| Formula | Space group | System | Functional | Remark | Result | measured |
|---|---|---|---|---|---|---|
| Co2ZrSi2 | I4/mmm | -1.5% uniaxial strain along [110] | SevenNet-0 (machine-learned potential) | without LO-TO splitting | highest Γ-point phonon frequency 452 cm-1 | - |
| GeTiO4 | P-4m2 | on the lattice of GeSnO4 | DFT (PBEsol) | - | ε(0) 31 | - |
| NaSnSb | P4/nmm | - | revTPSS | - | formation enthalpy -0.2 eV/atom | - |
| TiSSe | - | free-standing 2D crystal, +3% uniaxial strain in its plane, at right angles to a shortest lattice vector | DFT (PBEsol) | - | mean nearest-neighbour distance 2.440 Å; distance between the outermost atomic planes 2.934 Å; distance from selenium to the closest atom in its first coordination shell 2.549 Å; distance from selenium to the furthest atom in its first coordination sphere 2.580 Å; in-plane transverse strain -0.643 % | - |
| anhydrite (CaSO4) | Cmcm | - | DFT (r2SCAN) | - | formation enthalpy -2.4 eV/atom | formation enthalpy = -1434.1 kJ/mol (orthorhombic, 298 K) |
| ZnO | - | -0.5% uniaxial strain along [0001] | DFT (PBE) | - | average lateral strain 0.161 % | - |
| magnetite (Fe3O4) | Fd-3m | +2.4% biaxial strain in the (001) plane | DFT (PBE) | not the ground state | ρ 4.905 g/cm^3; mean nearest-neighbour distance 1.974 Å; distance from iron to the closest atom in its first coordination shell 1.947 Å; distance from iron to the furthest atom in its first coordination sphere 2.114 Å; strain perpendicular to the (001) plane -3.204 % | unstrained Fe3O4 (inverse spinel, Fd-3m): density = 5.2 g/cm³ |
| BaPaO3 | Pm-3m | - | DFT (r2SCAN) | - | highest spin moment of any atom 0.720 μ_B | - |
| Fe2CoNi | P4/mmm | - | DFT (LDA) | - | D(E) averaged from about 0.2 eV below to about 0.2 eV above E_F 1.249 states/eV per atom; spin polarization near E_F -73.33 %; highest spin moment of any atom 2.584 μ_B | - |
| ordered AlTe0.5Se0.375S0.125 | P3m1 | - | PBE+D3(BJ) | - | volume 27 A^3/atom | - |
| LaBi3O8 | Cm | - | MACE-MPA-0 (machine-learned potential) | without LO-TO splitting | highest Γ-point phonon frequency 605 cm-1 | - |
| Ti2CS2 | I4/mmm | +0.5% biaxial strain in the (001) plane | PBE+D3(BJ) | - | energy relative to the unstrained structure 0.928 meV per atom; avg. in-plane stress (+ = tension) 1.764 GPa | - |
| TiW6 | Fmmm | - | EAM (force field) | - | bulk elastic modulus 261 GPa | - |
| wurtzite AlSb | - | - | AM05 | - | m_h* (harmonic average over directions) 0.209 m0 | AlSb (zincblende, F-43m): hole mass = 0.4 m_e (300 K) |
| HfSi5C6 | P3m1 | - | PBE+rVV10L | - | m_h* (harmonic average over directions) 0.807 m0 | - |
| CSi2 | Imma | - | DFT (LDA) | - | volume 12 A^3/atom | - |
| TaMnRhAl | F-43m | - | DFT (PBE) | - | volume 14 A^3/atom | - |
| cubic Li3Bi | Fm-3m | - | DFT (r2SCAN) | - | formation enthalpy -0.6 eV/atom | formation enthalpy = -232.3 kJ/mol |
| TlSrHg2 | Fm-3m | - | DFT (r2SCAN) | - | volume 28 A^3/atom | - |
| Sn2Ge5Si5 | P3m1 | - | PET-OMat-S (machine-learned potential) | - | lowest q = 0 optical phonon frequency ν_opt (minus sign if imaginary) 38.91 cm-1 | - |
| AgO4I | I-42m | +1.6% biaxial strain in the (001) plane | PBE+D3(BJ) | - | lattice parameter a 5.303 Å; ρ 4.993 g/cm^3; strain perpendicular to the (001) plane -1.984 % | unstrained AgO4I (I41/a): density = 5.57 g/cm³ |
| PbAl2HfO6 | Imm2 | - | DFT (PBE) | - | formation enthalpy -2.6 eV/atom | - |
| Hg2PBr | R3m | - | PET-MAD-S 1.6 (machine-learned potential) | - | volume 30 A^3/atom | - |
| Ti12BCSi4 | P-62m | +1.6% biaxial strain in the (0001) plane | SevenNet-l3i5 (machine-learned potential) | - | volume 15 A^3/atom | - |